Calculated properties

formula & case & method & remark & result \\
\hline
w-AlN & pair made of an Al vacancy and Al-site Hf, charge 0, spin 1, about Cs symmetry, nucleus: Al with 4 N at 1.87 to 1.89 Å, 1.87 Å from the atom with the most spin, mean of 2 alike, the lower in isotropic coupling's size of 2 such & DFT-HSE06 & the sign means little, as η is near 1 & ²⁷Al nuclear quadrupole coupling constant (NQCC) -3.04 MHz; quadrupolar asymmetry parameter ηQ 0.93 \\
half-SH, half-H terminated Ge(100)-(2×1) surface (one of each per dimer, every SH on the same side of the row) & etch step (*Ge)2(*GeH)Ge(SH) + H2O(g) + H2O(g) → (*Ge)2(*GeH)Ge(OH) + H2O(g) + H2S(g) (H2O replacing SH, with a second H2O as the proton's relay), at a site where one Ge atom starts bonded to S at 2.26, Ge at 2.45, Ge at 2.46, Ge at 2.50 Å, 1.28 nm² cell & transition-state theory on ωB97M-V//r2SCAN+rVV10 & r2SCAN+rVV10 missed its lab check on barriers & log10 of the surface reaction rate constant in s⁻¹ at 25 °C, from the adsorbed state -12.5; log10 of the surface reaction rate constant in s⁻¹ at 250 °C, from the adsorbed state -2.3; log10 of the surface reaction rate constant in s⁻¹ at 600 °C, from the adsorbed state 3.2 \\
amorphous mixed oxide of indium, gallium and zinc in the atomic proportions 1:4:1 & O atom (bonded to 3 Ga; 2.81 Å from the defect) at an O vacancy (charge +2; the missing O was bonded to 2 Ga and 1 Zn; nearest metals Ga at 2.3 Å, Zn at 2.4 Å, Ga at 2.6 Å, Ga at 3.5 Å and Ga at 3.6 Å) & DFT-r2SCAN & not checked against measurements; a learned potential made the glass; without the cell's charged background, about 0.2 eV higher per unit of positive charge; with the core hole its sign may differ & O 1s XPS binding energy shift (initial-state approximation) referenced to the mean of all O sites in the defect-free film 0.24 eV; O 1s binding energy shift without final-state effects, relative to the same atom in the absence of the defect 0.46 eV \\
indium zinc oxide (amorphous, 2 In per 1 Zn) & Zn atom (neighbours O at 1.97, 2.00 and 2.03 Å; H at 1.62 Å; nearest metal Zn at 2.70 Å; 1.62 Å from the defect) at an O vacancy holding one H (charge -1; as H on metal; the missing O was bonded to 2 In and 2 Zn; nearest metals Zn at 2.1 Å, Zn at 2.2 Å, In at 2.5 Å, In at 2.5 Å and In at 3.2 Å) & HSE06 on r2SCAN geometries & such values missed their lab check; a learned potential made the glass; the structure isn't a minimum in HSE06; it may ionize in a larger cell; metals trap two of the electrons, and in HSE06 such forms are almost never as stable as charge +1; includes a lasting rearrangement of the glass & ⁶⁷Zn quadrupolar coupling constant C_Q -19.4 MHz; ηQ 0.58 \\
C adatom sitting over a second-layer C, with a dangling bond and three Si back-bonds, near the SiO2 interface on polar 4H-SiC faces & 0.5 Å into the amorphous SiO2 from interface 1, the Si face, (0001), of 4H-SiC against SiO2, total charge +1, reaction: among the atoms of C-H + H on an anion, a step that breaks C-H and C-H and forms C-C, Si-C and H-H & DFT-HSE06 & one path at one site in one model; a more direct path may be much lower; the climb out of an intermediate well exceeds this barrier; more than one step, with one saddle converged; this method missed its lab check & activation energy of the reverse reaction 0.94 eV \\
m-HfO2 & pair made of Li in an interstitial position and Hf-site Lu, charge +1, spin 1/2, about C1 symmetry, nucleus: O with 1 Li at 1.80 Å, 2 Hf at 2.05 to 2.16 Å and 1 Lu at 2.21 Å, 2.82 Å from the atom with the most spin & DD-PBE0 on HSE06 geometries & - & isotropic ¹⁷O HFCC -9.50 MHz; ¹⁷O anisotropic HFCC A_aniso (A∥ = A_iso + 2A_aniso) -7.73 MHz; Voronoi atomic spin population ρ 0.043 electrons \\
Si–O bond cleavage in Si(OSiH3)(OH)2-OH (SiO2 cluster model) by HF2⁻ and NH4⁺ in aqueous solution & 3 further explicit waters, etchant at 1 mol/L, its parts already together, associative path & ωB97M-V/SMD//B3LYP-D4 & this method missed its lab check; the change with temperature is unreliable & ΔG‡(80 °C, largest rise from reactants or any earlier minimum) 57.8 kJ/mol; log10(k_Eyring/s⁻¹) per bond at 80 °C with 1 mol/L pre-associated etchant 4.3 \\
amorphous SiO2 with a surface concentration of 1.4 free –OH sites/nm² & etch step (*O)3Si(OH) + H2O(g) → (*O)2Si(OH)2 + *OH (H2O breaking the Si-O back bond, with a neighbouring group of the surface as the proton's relay), at the Si that starts bonded to O at 1.62, O at 1.64, O at 1.64 and O at 1.66 Å, whose 1.64 Å bond breaks, 1.45 nm² cell & HSE06-D3(BJ)//r2SCAN+rVV10 & r2SCAN+rVV10 missed its lab check on barriers; a higher saddle may lie on the way; one patch of a glass that a learned potential made; one site of one small amorphous model; other bonds change too; the barrier may be largely the molecule's release from another site; the surface is metastable, as it has a lower form & forward barrier from the adsorbed state 2.14 eV; saddle-point energy relative to the separated-reactant asymptote 1.14 eV; activation energy of the reverse reaction 2.09 eV \\